Calculated properties

MnFePtNi₅ [P4/mmm], (100)-plane biaxial strain: -2% by PET-OMat-S (machine-learned potential) → elastic strain energy 5.781 meV atom⁻¹, ⟨σ_∥⟩ (tension positive) -4.676 GPa
AlZrCN [P4/mmm], (001)-plane biaxial strain: +1.5% by PET-OMAD-S (machine-learned potential) → elastic strain energy 8.001 meV atom⁻¹, ⟨σ_∥⟩ (tension positive) 7.350 GPa
SiGe [I4̄m2], (001)-plane biaxial strain: -1.6% by GFN1-xTB (tight binding) → elastic strain energy 4.626 meV atom⁻¹, ⟨σ_∥⟩ (tension positive) -2.038 GPa
cubic perovskite CsCaCl₃, (110)-plane biaxial strain: -3% by PET-MAD-S 1.6+D3(BJ) (machine-learned potential) → elastic strain energy 10.17 meV atom⁻¹, ⟨σ_∥⟩ (tension positive) -1.841 GPa
CdZn₃S₄ [Pm], (100)-plane biaxial strain: -1.6% by GGA-PBEsol → elastic strain energy 4.880 meV atom⁻¹, ⟨σ_∥⟩ (tension positive) -2.236 GPa
CuO [P4₂/mmc], (001)-plane biaxial strain: +0.75% by PET-OMAD-S (machine-learned potential) → elastic strain energy 0.602 meV atom⁻¹, ⟨σ_∥⟩ (tension positive) 1.194 GPa
Bi₂Te₃ [R3̄m], (0001)-plane biaxial strain: -1.6% by r²SCAN+D3(BJ)-ATM+SOC → elastic strain energy 3.557 meV atom⁻¹, ⟨σ_∥⟩ (tension positive) -1.035 GPa
kesterite Cu₂ZnSnSe₄ [I4̄], [001] axis strained uniaxially by -0.75% by PET-OMAD-S (machine-learned potential) → elastic strain energy 0.145 meV atom⁻¹, stress along the uniaxial loading direction (positive for tension) -0.279 GPa
Ga₄SbP₃As₂ [Cm], (001)-plane biaxial strain: +2% by SevenNet-0 (machine-learned potential) (remark: doubtful: it relaxed to a cell whose proportions differ from the given one's by over 8%) → elastic strain energy 4.710 meV atom⁻¹, ⟨σ_∥⟩ (tension positive) 1.619 GPa
Nb₂O₅ [Pmm2], (001)-plane biaxial strain: +4.5% by PET-MAD-S 1.6 (machine-learned potential) → elastic strain energy 46.66 meV atom⁻¹, ⟨σ_∥⟩ (tension positive) 13.32 GPa
Bi₂Se [P3̄m1], (101̄0)-plane biaxial strain: -2.4% by GFN1-xTB (tight binding) → elastic strain energy 6.231 meV atom⁻¹, ⟨σ_∥⟩ (tension positive) -2.053 GPa
LuRu₃B₂ [P6/mmm], +3% biaxial strain parallel to (0001), zero out-of-plane strain by PET-OMat-S (machine-learned potential) → elastic strain energy 34.84 meV atom⁻¹, ⟨σ_∥⟩ (tension positive) 13.29 GPa
tetragonal PbTiO₃, +1.6% biaxial strain parallel to (001), zero out-of-plane strain by GGA-PBEsol → elastic strain energy 6.184 meV atom⁻¹, ⟨σ_∥⟩ (tension positive) 5.137 GPa
In₂GeSiO₇ [Cm], +2.4% biaxial strain parallel to (001), zero out-of-plane strain by MACE-MPA-0 (machine-learned potential) → elastic strain energy 12.78 meV atom⁻¹, ⟨σ_∥⟩ (tension positive) 6.319 GPa
Pb₂Sn₄Se₃Te₃ [P2/m], (001)-plane biaxial strain: -1.2% by PET-MAD-S 1.6 (machine-learned potential) → elastic strain energy 1.489 meV atom⁻¹, ⟨σ_∥⟩ (tension positive) -0.652 GPa
SiSn [Pmma], (001)-plane biaxial strain: -0.75% by PET-MAD-S 1.6 (machine-learned potential) → elastic strain energy 0.921 meV atom⁻¹, ⟨σ_∥⟩ (tension positive) -0.734 GPa
stannite Cu₂ZnSnS₄, (100)-plane biaxial strain: +0.8% by GGA-PBE → elastic strain energy 0.617 meV atom⁻¹
LaAsTe3 [P21/m], +3% uniaxial strain along [100] by GGA-PBE → elastic strain energy 6.919 meV atom⁻¹, stress along the uniaxial loading direction (positive for tension) 2.280 GPa
W₃MoO₁₂ [Pmm2], [010] axis strained uniaxially by -1.5% by SevenNet-0 (machine-learned potential) → elastic strain energy 1.899 meV atom⁻¹, stress along the uniaxial loading direction (positive for tension) -2.787 GPa
SnPtSe₄, 2D sheet, in-plane ε_xx = ε_yy = +1% by GGA-PBEsol → elastic strain energy 2.110 meV atom⁻¹, avg. in-plane σ_2D (tension > 0) 0.844 N/m
Sc₄TiN₄P [Cm], (100)-plane biaxial strain: -4.5% by MACE-MPA-0 (machine-learned potential) → elastic strain energy 56.01 meV atom⁻¹, ⟨σ_∥⟩ (tension positive) -14.77 GPa
InGaPAs [R3m], (0001)-plane biaxial strain: -1% by PET-OMat-S (machine-learned potential) → elastic strain energy 2.079 meV atom⁻¹, ⟨σ_∥⟩ (tension positive) -1.351 GPa
VWSi4 [C2/m], +1% biaxial strain in the (001) plane by MACE-MPA-0 (machine-learned potential) → elastic strain energy 3.967 meV atom⁻¹, ⟨σ_∥⟩ (tension positive) 4.767 GPa
Ru₂Cu₅Al₅ [R3], (0001)-plane biaxial strain: -2% by PET-OMat-S (machine-learned potential) → elastic strain energy 8.648 meV atom⁻¹, ⟨σ_∥⟩ (tension positive) -5.435 GPa